First-principles data

PBE predicts that ordered Cd$_{0.8}$Hg$_{0.2}$S in I$\bar{4}$ has a wavenumber of the lowest-lying optical phonon at the Brillouin zone centre (negative if imaginary) of 41.20 cm⁻¹.